First-principles data

- PZT 50/50 (Pb2ZrTiO6) in #107, +2% biaxial strain in the (100) plane, other dimensions held: HSEsol calculated minimum direct band gap 3.834 eV
- NiPO3 in C2/m: DFT (PBE) calculated minimum direct band gap 1.253 eV
- AlGaBN3 in #8, at 8 GPa: HSE06@PBE calculated minimum direct band gap 3.898 eV
- CuPt-ordered In0.5Ga0.5P in #160, -1% biaxial strain in the (0001) plane: HSE06@PBE calculated minimum direct band gap 1.314 eV [experiment: unstrained In0.5Ga0.5P (CuPt-ordered, R3m): band gap 1.85 eV (298 K, ordered alloy, smallest gap observed)]